Compound  Space group  Functional  Result
PtRhTa6  Pm-3  r2SCAN meta-GGA  electron occupation of the 5d subshell per tantalum atom 4.0; occupied Ta 5d band centre relative to EF -2.63 eV; electron occupation of the 4d subshell per rhodium atom 8.1; occupied Rh 4d band centre relative to EF -3.51 eV; electron occupation of the 5d subshell per platinum atom 8.7; occupied Pt 5d band centre relative to EF -4.79 eV
Nb4CrRu3  P4/mmm  r2SCAN meta-GGA  electric field gradient (EFG) Vzz at chromium nuclei 2.51 ×10²¹ V/m²; Cr-site field-gradient asymmetry parameter 0.00; Cr quadrupolar coupling magnitude 9.11 MHz; highest Cr NQR frequency 4.55 MHz